| formula | symmetry | system | functional | remark | result |
|---|---|---|---|---|---|
| V4GeSn3 | P-43m | - | r²SCAN | not the ground state; doubtful: the result may have an error that comes from the set-up or the analysis | lowest zone-centre optic mode frequency (negative when imaginary) -278.8 cm⁻¹ |
| Li1 Mg1 Na1 S2 | I-4m2 | - | PET-OMAD-S (machine-learned potential) | - | lowest zone-centre optic mode frequency (negative when imaginary) -57.72 cm⁻¹ |
| TeO3 | Pnnm | - | PET-OMat-S+D3(BJ) (machine-learned potential) | - | lowest zone-centre optic mode frequency (negative when imaginary) 77.25 cm⁻¹ |
| ordered In0.5Ga0.5As0.75Sb0.25 | P3m1 | uniaxial [1-100] strain of +1.6% | GGA-PBEsol | - | lowest zone-centre optic mode frequency (negative when imaginary) 27.74 cm⁻¹ |
| SrPt3Sn2 | P6/mmm | - | HSEsol+SOC | - | lowest zone-centre optic mode frequency (negative when imaginary) -37.74 cm⁻¹ |
| Mo1 Ta1 W2 | Immm | at 8 gigapascals | HISS | - | lowest zone-centre optic mode frequency (negative when imaginary) 167.0 cm⁻¹ |
| Bi1 In4 Sb3 | P-43m | uniaxial [001] strain of +1.6% | vdW-DF2 | - | lowest zone-centre optic mode frequency (negative when imaginary) 28.88 cm⁻¹ |
| Pt4 Ta1 | I4/m | - | SevenNet-l3i5 (machine-learned potential) | - | lowest zone-centre optic mode frequency (negative when imaginary) 80.46 cm⁻¹ |
| Na2InBiIBr5 | P1 | - | GGA-PBEsol | - | lowest zone-centre optic mode frequency (negative when imaginary) 32.29 cm⁻¹; orientationally averaged electronic relative permittivity ε_r,∞ 4.801; long-wavelength index of refraction (isotropic average) 2.191 |
| Br1 C2 N1 O1 | P-1 | at 3 gigapascals | SevenNet-l3i5+D3(BJ) (machine-learned potential) | - | lowest zone-centre optic mode frequency (negative when imaginary) 40.06 cm⁻¹ |
| Rh1 Ti2 | I4/mmm | -2.4% (001) biaxial strain | PET-OMAD-S (machine-learned potential) | - | lowest zone-centre optic mode frequency (negative when imaginary) 186.3 cm⁻¹ |
| Ba1 Mn1 O6 W1 | P312 | +2% uniaxial deformation along [11-20], cell otherwise fixed | HSE | - | lowest zone-centre optic mode frequency (negative when imaginary) 69.49 cm⁻¹ |
| Bi1 Cu1 Sn1 | P63mc | - | r²SCAN | - | lowest zone-centre optic mode frequency (negative when imaginary) 28.41 cm⁻¹ |
| Si2 Ta3 Ti1 | Fmm2 | +1.5% (001) biaxial strain | HSE | - | lowest zone-centre optic mode frequency (negative when imaginary) 108.7 cm⁻¹ |
| MnP-type WP | Pnma | +2% biaxial strain in the (010) plane, other dimensions held | GGA-PBEsol | - | lowest zone-centre optic mode frequency (negative when imaginary) 113.2 cm⁻¹ |
| In2BAl2Sb5 | Imm2 | - | GGA-PBEsol | - | lowest zone-centre optic mode frequency (negative when imaginary) 38.68 cm⁻¹ |
| Mn1 Pt1 Ta1 Ti1 | F-43m | - | HSE | - | lowest zone-centre optic mode frequency (negative when imaginary) 121.4 cm⁻¹ |
| Cu2In | Fd-3m | - | r²SCAN | - | lowest zone-centre optic mode frequency (negative when imaginary) 72.24 cm⁻¹ |
| ordered LaHf0.5Zr0.5Ge | Immm | - | HSE | - | lowest zone-centre optic mode frequency (negative when imaginary) 73.63 cm⁻¹ |
| Ba2 Cu1 S3 | Immm | - | optB88-vdW | - | lowest zone-centre optic mode frequency (negative when imaginary) 61.09 cm⁻¹ |
| WCr2 | Fd-3m | - | HSE | - | lowest zone-centre optic mode frequency (negative when imaginary) 107.4 cm⁻¹ |
| Mo4 Nb3 Ni1 | P4/mmm | - | HSEsol | - | lowest zone-centre optic mode frequency (negative when imaginary) 63.35 cm⁻¹ |
| Ga1 N2 Y1 | P2/m | in the ScGaN2 lattice | GGA-PBEsol | - | lowest zone-centre optic mode frequency (negative when imaginary) -194.4 cm⁻¹ |
| Au1 Lu1 Te2 | R-3m | - | GGA-PBEsol | - | lowest zone-centre optic mode frequency (negative when imaginary) 39.98 cm⁻¹ |